Calculated properties

YIrAl2 (#63)
functional: r2SCAN
absorption cross section per unit volume of a small sphere in water from 400 to 700 nm: 18 μm²/μm³
absorption cross section per unit volume of a small sphere in water from 700 to 1350 nm: 6.2 μm²/μm³

CuFeO (P4/nmm)
functional: r2SCAN
absorption cross section per unit volume of a small sphere in water from 400 to 700 nm: 20 μm²/μm³
absorption cross section per unit volume of a small sphere in water from 700 to 1350 nm: 5.4 μm²/μm³

CaCu5Al2 (#71)
functional: r2SCAN
absorption cross section per unit volume of a small sphere in water from 400 to 700 nm: 27 μm²/μm³
absorption cross section per unit volume of a small sphere in water from 700 to 1350 nm: 1.9 μm²/μm³

Pd4Cu3Ga (#139)
functional: r2SCAN
absorption cross section per unit volume of a small sphere in water from 400 to 700 nm: 20 μm²/μm³
absorption cross section per unit volume of a small sphere in water from 700 to 1350 nm: 4.7 μm²/μm³

NiAuAs4 (#14)
functional: r2SCAN
absorption cross section per unit volume of a small sphere in water from 400 to 700 nm: 8.9 μm²/μm³
absorption cross section per unit volume of a small sphere in water from 700 to 1350 nm: 3.4 μm²/μm³

Pt3Bi2Te2 (#12)
functional: r2SCAN
absorption cross section per unit volume of a small sphere in water from 400 to 700 nm: 17 μm²/μm³
absorption cross section per unit volume of a small sphere in water from 700 to 1350 nm: 4.0 μm²/μm³

RhPt5Zn6 (#10)
functional: r2SCAN
absorption cross section per unit volume of a small sphere in water from 400 to 700 nm: 20 μm²/μm³
absorption cross section per unit volume of a small sphere in water from 700 to 1350 nm: 5.5 μm²/μm³

Sr2Cu4AlGe3 (P-4m2)
functional: r2SCAN
absorption cross section per unit volume of a small sphere in water from 400 to 700 nm: 27 μm²/μm³
absorption cross section per unit volume of a small sphere in water from 700 to 1350 nm: 6.2 μm²/μm³

Bi5S7 (#12)
functional: r2SCAN+rVV10
absorption cross section per unit volume of a small sphere in water from 400 to 700 nm: 5.2 μm²/μm³
absorption cross section per unit volume of a small sphere in water from 700 to 1350 nm: 5.0 μm²/μm³

LaY2Ag2 (#63)
functional: r2SCAN
absorption cross section per unit volume of a small sphere in water from 400 to 700 nm: 25 μm²/μm³
absorption cross section per unit volume of a small sphere in water from 700 to 1350 nm: 7.0 μm²/μm³

La2YGaN (#123)
functional: r2SCAN
absorption cross section per unit volume of a small sphere in water from 400 to 700 nm: 20 μm²/μm³
absorption cross section per unit volume of a small sphere in water from 700 to 1350 nm: 4.0 μm²/μm³

Sc6Au5Zn (#65)
functional: r2SCAN
absorption cross section per unit volume of a small sphere in water from 400 to 700 nm: 24 μm²/μm³
absorption cross section per unit volume of a small sphere in water from 700 to 1350 nm: 9.2 μm²/μm³

Rh3ZnIn3 (#166)
functional: r2SCAN
absorption cross section per unit volume of a small sphere in water from 400 to 700 nm: 26 μm²/μm³
absorption cross section per unit volume of a small sphere in water from 700 to 1350 nm: 5.5 μm²/μm³

YScAg4 (#123)
functional: r2SCAN
absorption cross section per unit volume of a small sphere in water from 400 to 700 nm: 21 μm²/μm³
absorption cross section per unit volume of a small sphere in water from 700 to 1350 nm: 6.9 μm²/μm³

SrNiGe2 (#166)
functional: r2SCAN
absorption cross section per unit volume of a small sphere in water from 400 to 700 nm: 18 μm²/μm³
absorption cross section per unit volume of a small sphere in water from 700 to 1350 nm: 8.8 μm²/μm³

Rh3BiH (Pm-3m)
functional: r2SCAN
absorption cross section per unit volume of a small sphere in water from 400 to 700 nm: 8.2 μm²/μm³
absorption cross section per unit volume of a small sphere in water from 700 to 1350 nm: 1.8 μm²/μm³

Ta5Ge3C (P63/mcm)
functional: r2SCAN
absorption cross section per unit volume of a small sphere in water from 400 to 700 nm: 12 μm²/μm³
absorption cross section per unit volume of a small sphere in water from 700 to 1350 nm: 4.2 μm²/μm³

NbNiGe (#62)
functional: r2SCAN
absorption cross section per unit volume of a small sphere in water from 400 to 700 nm: 12 μm²/μm³
absorption cross section per unit volume of a small sphere in water from 700 to 1350 nm: 4.5 μm²/μm³

Sr2Zn3InGa4 (#115)
functional: r2SCAN
absorption cross section per unit volume of a small sphere in water from 400 to 700 nm: 13 μm²/μm³
absorption cross section per unit volume of a small sphere in water from 700 to 1350 nm: 6.8 μm²/μm³

TcRu (P-6m2)
functional: r2SCAN
absorption cross section per unit volume of a small sphere in water from 400 to 700 nm: 5.7 μm²/μm³
absorption cross section per unit volume of a small sphere in water from 700 to 1350 nm: 3.3 μm²/μm³

BaIn3Ga (#107)
functional: r2SCAN
absorption cross section per unit volume of a small sphere in water from 400 to 700 nm: 12 μm²/μm³
absorption cross section per unit volume of a small sphere in water from 700 to 1350 nm: 4.8 μm²/μm³

Ba2Mg2GeSi (#99)
functional: r2SCAN
absorption cross section per unit volume of a small sphere in water from 400 to 700 nm: 11 μm²/μm³
absorption cross section per unit volume of a small sphere in water from 700 to 1350 nm: 1.7 μm²/μm³

Y2RhIrB2N2 (#115)
functional: r2SCAN
absorption cross section per unit volume of a small sphere in water from 400 to 700 nm: 17 μm²/μm³
absorption cross section per unit volume of a small sphere in water from 700 to 1350 nm: 7.9 μm²/μm³

La2Pd3Au (#69)
functional: r2SCAN
absorption cross section per unit volume of a small sphere in water from 400 to 700 nm: 15 μm²/μm³
absorption cross section per unit volume of a small sphere in water from 700 to 1350 nm: 7.4 μm²/μm³

Ca6CuIn5 (#65)
functional: r2SCAN
absorption cross section per unit volume of a small sphere in water from 400 to 700 nm: 25 μm²/μm³
absorption cross section per unit volume of a small sphere in water from 700 to 1350 nm: 6.9 μm²/μm³

Y2Sc2Ge2C (#139)
functional: r2SCAN
absorption cross section per unit volume of a small sphere in water from 400 to 700 nm: 16 μm²/μm³
absorption cross section per unit volume of a small sphere in water from 700 to 1350 nm: 4.3 μm²/μm³

HfCo2Cu (P4/mmm)
functional: r2SCAN
absorption cross section per unit volume of a small sphere in water from 400 to 700 nm: 9.0 μm²/μm³
absorption cross section per unit volume of a small sphere in water from 700 to 1350 nm: 2.8 μm²/μm³

Sc8CTe3S3 (#166)
functional: r2SCAN
absorption cross section per unit volume of a small sphere in water from 400 to 700 nm: 20 μm²/μm³
absorption cross section per unit volume of a small sphere in water from 700 to 1350 nm: 9.4 μm²/μm³

CsRbAu2Hg2 (#164)
functional: r2SCAN
absorption cross section per unit volume of a small sphere in water from 400 to 700 nm: 10 μm²/μm³
absorption cross section per unit volume of a small sphere in water from 700 to 1350 nm: 20 μm²/μm³

Ti2MnCoRh2Ga2 (#115)
functional: r2SCAN
absorption cross section per unit volume of a small sphere in water from 400 to 700 nm: 9.3 μm²/μm³
absorption cross section per unit volume of a small sphere in water from 700 to 1350 nm: 4.5 μm²/μm³

Sc2VC2 (C2/c)
functional: r2SCAN
absorption cross section per unit volume of a small sphere in water from 400 to 700 nm: 13 μm²/μm³
absorption cross section per unit volume of a small sphere in water from 700 to 1350 nm: 9.4 μm²/μm³

Ca3Ni2Ge3 (#63)
functional: r2SCAN
absorption cross section per unit volume of a small sphere in water from 400 to 700 nm: 22 μm²/μm³
absorption cross section per unit volume of a small sphere in water from 700 to 1350 nm: 7.3 μm²/μm³